- ScCuZr2O6 in I-42m, no. 121: optB88-vdW calculated minimum direct band gap 1.274 eV
- LiNiVO4 in Cmcm, no. 63, +3.6% shear strain between [010] and [100]: DFT-PBE mean NN distance 1.799 Å, minimum distance from V to its nearest neighbors 1.698 Å, maximum first-shell bond length around vanadium 1.784 Å
- ZrReCo in Amm2, no. 38: DFT-PBE ΔH_f -0.32 eV per atom
- Ag2NiSn in F-43m, no. 216, -1.5% uniaxial strain along [001]: PET-MAD-S 1.6 (machine-learned potential) volume per atom 16.5 Å³/atom